Computed values

With DFT-HSE06, we obtain for cubic Ba2FeH6 in No. 225 an average electron effective mass of 1.26 m_0. With WC, we obtain for Cd5MgS4Se2 in Pmm2 an average electron effective mass of 0.12 m_0. Calculations on MgAg2SiS4 in I-42m with DFT-PBEsol yield an average electron effective mass of 0.22 m_0. With MS1, we obtain for ZrTa3O6 in R-3 an average electron effective mass of 2.68 m_0. With BLYP, we obtain for cubic ordered K0.5Li0.5TaO3 in No. 225 (remark: doubtful) an average electron effective mass of 0.43 m_0. Calculations on trigonal CsIrTe2 in No. 164 with DFT-PBEsol yield an average electron effective mass of 0.33 m_0. Calculations on tetragonal ordered Mg0.5Cd0.5GeP2 in No. 82 with GLLB-SC (remark: doubtful) yield an average electron effective mass of 0.25 m_0. Calculations on hexagonal KGeSb in No. 186 with r²SCAN-L yield an average electron effective mass of 0.09 m_0. With AK13, we obtain for trigonal KLiGeF6 in No. 149 an average electron effective mass of 2.23 m_0. Calculations on SnPb3S8 in R-3 with rev-vdW-DF2 (remark: doubtful) yield an average electron effective mass of 0.70 m_0. With DFT-HSE06, we obtain for tetragonal AuAlS2 in No. 122 an average electron effective mass of 0.20 m_0. With DFT-PBEsol, we obtain for Na2RhO2F in P-3m1 an average electron effective mass of 1.37 m_0. With DFT-r2SCAN, we obtain for trigonal FrAu3S2 in No. 164 an average electron effective mass of 0.37 m_0. Calculations on trigonal PbZn3SSe3 in No. 156 with MN15-L yield an average electron effective mass of 0.84 m_0. Calculations on As4Se3SCl4 in Cm with optB88-vdW yield an average electron effective mass of 0.52 m_0. Calculations on monoclinic MgPbHg2S4 in No. 8 with HISS yield an average electron effective mass of 0.21 m_0.